Crystal & Case & Method & Remark & Result \\
\hline
organosilicate glass (SiCOH) with one methyl group to three Si (modelled as Si30C10O55H30) & reaction Si-CH3 + H2S → Si-SH + CH4 of one molecule with one Si-CH3 bond, at one 1.84 Å bond picked as typical, with the attacked Si bonded to 3 O and 1 C, and the leaving C to 3 H and 1 Si at angles of 107°, 113° and 114° to the bond, at the transition state & r2SCAN+rVV10 & the glass is a bond-switching model & imaginary wavenumber with the rest of the glass held still 517 cm-1; distance from the attacked Si to the leaving C 2.10 Å; distance from the attacked Si to the molecule's S 2.48 Å; distance from the molecule's S to the transferred H 1.84 Å; distance from the leaving C to the transferred H 1.24 Å \\
densified non-crystalline SiO$_2$ & reaction Si-O + H2 → Si-H + H-O of one molecule with one Si-O bond, at one typical 1.62 Å bond of the attacked SiO4 unit, leaving O shared by 2 Si with a bond angle of 137°, transition-state values & r2SCAN+rVV10 & the glass is a bond-switching model & imaginary wavenumber with the rest of the glass held still 930 cm-1; distance from the attacked Si to the leaving O 1.80 Å; distance from the attacked Si to the molecule's attacking H 1.62 Å; distance from the molecule's attacking H to the transferred H 1.23 Å; distance from the leaving O to the transferred H 1.08 Å \\